{"formula": "the reaction (CH3)3CNH2* → (CH3)3CNH* + H* on Mo(110) precovered with 1.7 PhEt per nm²", "case": "1.75 nm² cell, PhEt: ethylbenzene", "xc": "harmonic transition-state theory on optB88-vdW//rev-vdW-DF2", "remark": "the same calculation in rev-vdW-DF2 missed its lab check on clean surfaces' barriers; the barrier may be too high, as the path starts above the reactants' lowest state; the layer rearranges into a higher form than its reference, and a lower one may exist; the search may have missed a lower arrangement of the layer; may be too fast, as any rise to the separated fragments isn't counted", "log10 of the rate constant of the forward reaction in s⁻¹ at 200 °C": 3.7, "log10 of the rate constant of the forward reaction in s⁻¹ at 300 °C": 5.3, "log10 of the rate constant of the forward reaction in s⁻¹ at 400 °C": 6.4}
{"formula": "amorphous InZnO_x (In/Zn = 2/1)", "case": "O atom (bonded to 1 In and 2 Zn; 3.54 Å from the defect) at interstitial H (charge -1; as a hydroxyl; nearest metals In at 2.2 Å, In at 2.5 Å, Zn at 2.5 Å, In at 2.9 Å and Zn at 3.2 Å)", "xc": "LAK on r2SCAN geometries", "remark": "such values missed their lab check; a learned potential made the glass; it may ionize in a larger cell; metals trap two of the electrons, and in HSE06 such forms are almost never as stable as charge +1", "¹⁷O quadrupolar coupling constant C_Q [MHz]": 2.24}